r2SCAN+D4 gives the (112̄9) surface plane of Li₂HfI₆ (R3̄, no. 148) a surface formation energy of 0.15 J m-2.
DFT (r2SCAN) gives the (102) surface plane of CdZnSn₂As₄ (I4̄, no. 82) a surface formation energy of 0.63 J m-2.
DFT (r2SCAN) gives the (221) surface plane of Pd₅InAl₂ (Cmmm, no. 65) a surface formation energy of 1.29 J m-2.
r2SCAN+rVV10 predicts that the (110) surface plane of Sc₂MoO₆ (P4₂/mnm, no. 136) has a surface formation energy of 0.99 J m-2.
r2SCAN+rVV10 gives the (001) surface plane of Zr₂Ag₃ (P4/nmm, no. 129) a surface formation energy of 1.71 J m-2.
DFT (r2SCAN) predicts that the (110) surface plane of In₂TeSe₂ (I4₁md, no. 109) has a surface formation energy of 0.39 J m-2.
r2SCAN+rVV10 predicts that the (101̄) surface plane of SbTeSe₃ (P2₁/m, no. 11) (remark: perhaps lowered by a distortion) has a surface formation energy of 0.21 J m-2.
DFT (PBEsol) gives the (001) surface plane of Sc₂Ni₂Si (Immm, no. 71) (treated as non-magnetic) a surface formation energy of 1.46 J m-2.
r2SCAN+rVV10 predicts that the (001) surface of Sc3Se2S2 (C2/m) has a surface formation energy of 0.63 J m-2.
DFT (r2SCAN) predicts that the (013) surface plane of NbNiP (Pnma, no. 62) (treated as non-magnetic) has a surface formation energy of 2.03 J m-2.
r2SCAN+D4 predicts that the (100) surface of Nd3NSe3 (Pnma) has a surface formation energy of 0.47 J m-2.
r2SCAN+rVV10 gives the (201̄) surface plane of SbTeSe (C2/m, no. 12) a surface formation energy of 0.22 J m-2.
DFT (r2SCAN) predicts that the (100) surface of chalcopyrite NaPN2 (I-42d) has a surface formation energy of 1.76 J m-2.
DFT (r2SCAN) gives the (110) surface plane of Sr (Fm3̄m, no. 225) a surface formation energy of 0.44 J m-2.
DFT (r2SCAN) gives the (100) surface plane of Ta₂P₄O₁₅ (P2₁, no. 4) a surface formation energy of 0.86 J m-2.
DFT (r2SCAN) gives the (112̄1) surface plane of UCoGa (P6̄2m, no. 189) a surface formation energy of 1.50 J m-2.
DFT (r2SCAN) gives the (111) surface plane of HfNi₄Pd (F4̄3m, no. 216) a surface formation energy of 2.31 J m-2.
DFT (r2SCAN) predicts that the (001) surface plane of K₃Mg₂F₇ (I4/mmm, no. 139) has a surface formation energy of 0.23 J m-2.
DFT (r2SCAN) gives the (110) surface of A15 V3Sb (Pm-3n) a surface formation energy of 2.31 J m-2.
r2SCAN+rVV10 predicts that the (310) surface plane of In₂Se₂S (I4₁md, no. 109) (remark: perhaps lowered by a distortion) has a surface formation energy of 0.50 J m-2.
DFT (r2SCAN) gives the (112̄2) surface plane of C40 NbSi₂ a surface formation energy of 2.22 J m-2.
DFT (PBEsol) gives the (11-22) surface of Ho5Tl4 (P63/mcm) a surface formation energy of 1.09 J m-2.
DFT (r2SCAN) predicts that the (111) surface plane of Fe₅Ga₃Ge₂ (Cmcm, no. 63) has a surface formation energy of 1.48 J m-2.
DFT (r2SCAN) predicts that the (010) surface plane of olivine LiInGeO₄ (remark: may be polar) has a surface formation energy of 1.34 J m-2.
DFT (r2SCAN) predicts that the (101) surface plane of SrNiGe (Pnma, no. 62) (treated as non-magnetic) has a surface formation energy of 0.77 J m-2.
r2SCAN+rVV10 gives the (103) surface of Sr2GaTaO6 (I4/m) a surface formation energy of 1.62 J m-2.
DFT (r2SCAN) predicts that the (112̄0) surface plane of Fe₂Al (P3̄m1, no. 164) has a surface formation energy of 2.25 J m-2.
DFT (r2SCAN) predicts that the (11-20) surface of Fe4CoAl2 (R3m) has a surface formation energy of 2.16 J m-2.
DFT (r2SCAN) gives the (310) surface plane of Nb₂₁S₈ (I4/m, no. 87) a surface formation energy of 1.80 J m-2.
DFT (r2SCAN) predicts that the (101̄2) surface plane of Ti₂Be₃Zn (P6₃/mmc, no. 194) has a surface formation energy of 2.36 J m-2.
DFT (r2SCAN) predicts that the (101) surface of GeSCl2 (Pnna) has a surface formation energy of 0.02 J m-2.
DFT (r2SCAN) gives the (100) surface plane of YCu₂Sb₂ (P4/nmm, no. 129) (remark: perhaps lowered by a distortion) a surface formation energy of 0.36 J m-2.